Simulation summary

Crystal	Symmetry	System	experiment	Method	Remark	Result
ordered ZnSe₀.₁₂₅Te₀.₈₇₅	P3m1, No. 156	neutral V_Te center (site 4 of 7), 48-atom supercell, elemental reference states	-	GGA-PBEsol	-	formation energy 3.12 eV
ordered Sn₀.₄Ge₀.₆	I4₁, No. 80	neutral V_Ge center (next to 2 Ge and 2 Sn), 30-atom supercell	-	r²SCAN	-	average DOS within approximately ±0.4 eV of the Fermi level 0.186 states/eV per atom
PtMnSe₃S	Pm, No. 6	-	-	r2SCAN+rVV10	-	Hill shear modulus 23.10 GPa; isotropic Young's modulus in the Voigt–Reuss–Hill (VRH) scheme 57.67 GPa; highest spin moment of any atom 3.354 μB; enthalpy of mixing ΔH_mix from the P2/m end members MnPtSe₄ and MnPtS₄ 7.032 meV atom⁻¹; Poisson's ratio (Voigt–Reuss–Hill average) 0.248
BaSnCuSe₃ (barium tin copper selenide)	-	film, in (001) orientation,, thickness t ≈ 9 Å (ordered-cell indices), Te substitution at the outermost Se sites	-	GGA-PBEsol	-	average nearest-neighbour interatomic distance 2.732 Å; z_max − z_min of the atomic positions 7.149 Å; first-neighbor distance from a substitutional site to the film's host atoms 2.613 Å
YScSb₂ (yttrium scandium antimonide)	P3̄m1, No. 164	-	-	GGA-PBEsol	doubtful	average DOS within approximately ±0.4 eV of the Fermi level 0.246 states/eV per atom
Cu₂ZnSnSe₄ (copper zinc tin selenide)	I4̄2m, No. 121	Sc_Sn center, 1 of 4 replaced	-	GGA-PBEsol	-	substitutional energy -2.33 eV
Cs2MgZnTl2F8	Amm2	-	-	HSE	-	volumetric mass density 5.864 g/cm3; average nearest-neighbour interatomic distance 2.255 Å; a-axis lattice constant 5.893 Å; unit cell dimension b 5.892 Å; unit-cell edge length c 14.94 Å; mean separation ⟨d⟩ between magnesium and its 6 closest neighbors 2.019 Å
Y12Ni6Sn	Im-3	Pd substituting for Ni, 1 in 12	-	r²SCAN	-	average DOS within approximately ±0.4 eV of the Fermi level 0.791 states/eV per atom
Ti3AgAl4	P2/m	neutral Ag vacancy, 32-atom cell, from the pure elements	-	SevenNet-0 (machine-learned potential)	-	formation energy 0.52 eV
Ta5VSi2	P-4m2	-	-	r²SCAN	-	formation enthalpy -0.30 eV atom⁻¹
Y-Al compound Y₃Al₂	P4/mbm, No. 127	neutral V_Y center (6-fold site), 30-atom supercell	-	GGA-PBEsol	-	average DOS within approximately ±0.4 eV of the Fermi level 1.250 states/eV per atom
In₃Te₄ (indium telluride)	R3̄m, No. 166	-	a = 4.27, c = 40.9 Å (hR7)	rVV10	-	a-axis lattice constant 4.396 Å; unit-cell edge length c 40.59 Å
V-Cu compound V₃Cu	Cmmm, No. 65	(100) surface, 9.2 Å thick film	-	HSE	-	work function φ 3.71 eV
Rb₄IBr₃F₄	Amm2, No. 38	-	-	SevenNet-l3i5 (machine-learned potential)	-	Hill shear modulus 6.34 GPa; isotropic Young's modulus in the Voigt–Reuss–Hill (VRH) scheme 16.89 GPa; max. Γ phonon freq. (computed cell) 282.4 cm^-1; enthalpy of mixing ΔH_mix from the I4/mmm end members RbIF and RbBrF -5.134 meV atom⁻¹; Poisson's ratio (Voigt–Reuss–Hill average) 0.333; longitudinal sound velocity vl (polycrystalline) 2.604 km/s
CaPt7Bi2P2	I4/mmm	-	-	HSE	-	average DOS within approximately ±0.4 eV of the Fermi level 0.289 states/eV per atom
(010) HgBa₂AsSb surface	P2₁/m, No. 11	9.4 Å thick film	-	HSE	-	calculated smallest valence-to-conduction band gap at the same k-point 1.473 eV
In₃PAs₂	Cm, No. 8	neutral Inᵢ center, 36-atom supercell, elemental reference states	-	vdW-DF3-opt1	doubtful: it includes the strain energy of another functional's geometry	formation energy 1.69 eV
SnGe6Si	Cm	neutral Ge vacancy (site 10 of 12), 48-atom cell, from the pure elements	-	HSE	doubtful: it includes the strain energy of another functional's geometry	formation energy 1.35 eV
La-In-Bi compound LaIn₃Bi₂	C2/c, No. 15	(001) surface, 9.2 Å thick film	-	r2SCAN+SOC	doubtful: it includes the strain energy of another functional's geometry	surface formation energy 0.28 J/m2
SnGe9	Imm2	neutral O interstitial, 30-atom cell	-	LDA	-	average DOS within approximately ±0.4 eV of the Fermi level 0.041 states/eV per atom
Ca₄Au₂Ge (calcium gold germanide)	R3̄m, No. 166	(101̄1) surface, 4.3 Å thick film	-	r²SCAN	-	calculated bandgap energy 0.00 eV
Ti₃S₄Se₂	P3m1, No. 156	As_Se center (site 2 of 2), 1 of 8 replaced	-	SG4	-	average DOS within approximately ±0.4 eV of the Fermi level 0.305 states/eV per atom
CsAgS3	C2/c	(010) surface, 12.9 Å film	-	GGA-PBEsol	-	surface formation energy 0.21 J/m2
Na5InS4	P21/m	(100) surface, 13.4 Å film	-	LDA	-	ionization potential 4.21 eV